{"compound": "GaZn2AgTe4", "space_group": "I-42m, tetragonal", "method": "r2SCAN+rVV10", "CBM effective mass [mₑ]": 0.11}
{"compound": "ZnNaAsO4", "space_group": "P63, hexagonal", "method": "DFT-r2SCAN", "CBM effective mass [mₑ]": 0.43}